Simulation summary

formula, symmetry, case, theory, remark, magnetic moment [μB/atom], expt.
NiAs-type CrTe, P63/mmc, -, PBEsol, not the ground state, 0.00, "saturation moment per atom 1.2 μB (hexagonal pyrrhotite structure, 0 K)"
CdVN2, R-3m, on the lattice of MnVN2, PBE, -, 0.25, -